DFT results

formula; symmetry; case; functional; volume [A^3/atom]
Ca₂ZnNi₂; Immm, orthorhombic; (100)-plane biaxial strain: -0.8%; HSEsol; 18.5